When amorphous 29In2O3–46.5ZnO–24.5SnO2 (mol%) is calculated with r2SCAN+rVV10 (remark: a learned potential made the glass; this method failed its lab check; its conductivities tend to be low), the AF thermal conductivity at 600 K is 0.889 W/m-K.

When amorphous 85HfO2-15ZrO2 (mol%) is calculated with r2SCAN+rVV10 (remark: a learned potential made the glass; this method failed its lab check; its conductivities tend to be low), the AF thermal conductivity at 100 K is 0.430 W/m-K, the AF thermal conductivity at 150 K is 0.601 W/m-K, the AF thermal conductivity at 200 K is 0.731 W/m-K, the AF thermal conductivity at 250 K is 0.826 W/m-K, the AF thermal conductivity at 400 K is 0.979 W/m-K and the AF thermal conductivity at 500 K is 1.03 W/m-K.

We ran r2SCAN+rVV10 on amorphous Al0.65Si0.35O0.891N0.523 (remark: a learned potential made the glass; this method failed its lab check; its conductivities tend to be low) and found that its AF thermal conductivity at 600 K is 1.69 W/m-K.

When amorphous B49H30N21 (density 2.651 g/cm³) is calculated with r2SCAN+rVV10 (remark: a learned potential made the glass; the glass is under strong stress; this method failed its lab check; its conductivities tend to be low), the AF thermal conductivity at 100 K is 0.470 W/m-K, the AF thermal conductivity at 150 K is 0.858 W/m-K, the AF thermal conductivity at 200 K is 1.22 W/m-K, the AF thermal conductivity at 250 K is 1.53 W/m-K, the AF thermal conductivity at 400 K is 2.16 W/m-K and the AF thermal conductivity at 500 K is 2.40 W/m-K.